Compound & System & Method & Remark & Mean number of cations bound to NH2 & Mean bond length of NH2 [Å] & Mean Bader charge of NH2 [e] & Mean number of cations bound to F & Mean bond length of F [Å] & Mean Bader charge of F [e] \\
\hline
polar o-phase (Pca21) HfO$_2$ (001) film with 6 layers of metal ions and vacuum on both sides & polar axis c, 1×2 cell, with 2 × (OH⁻ added on the positive face and H⁺ added on the negative face), doped with 1 N for O and 1 F for O per 52 Å² cell, dopants in the outermost cation layer at the polarization's negative face & r2SCAN+rVV10 & not checked against measurements & 2 & 2.29 & -0.59 & 1 & 2.000 & -0.78 \\